DFT results

HfPdSb in P-62m; TM; volume: 19.0 Å³/atom
AuPt₄Zr₅ in P4/mmm; DFT (r2SCAN); density: 13.01 g/cm³; mean distance to the nearest neighbour: 2.922 Å; lattice constant a: 3.009 Å; lattice constant c: 20.21 Å; mean distance from the Zr site to its 12 nearest neighbours: 2.960 Å